Computed values

Q: What does r2SCAN+D3(BJ) give for a two-dimensional (2D) nanosheet of GaTe?
A: The electron affinity (EA) is 3.67 eV.

Task: estimate the PET-OMat-S (machine-learned potential) result for HfZr3O8 [Pmm2] (-2% biaxial strain in the (100) plane).
Answer: energy relative to the unstrained structure 8.134 meV atom⁻¹ and average of the two in-plane principal stresses (tension taken as positive) -5.888 GPa

Q: What does LDA+U give for monoclinic HfTiO4 [Pc] (at the lattice parameters of HfZrO4) (remark: doubtful)?
A: The average electron effective mass is 1.95 mₑ.

Q: What does MACE-MPA-0 (machine-learned potential) give for tetragonal Pb2HfZrO6 [I4/m]?
A: The wavenumber of the lowest-lying optical phonon at the Brillouin zone centre (negative if imaginary) is -77.95 cm^-1.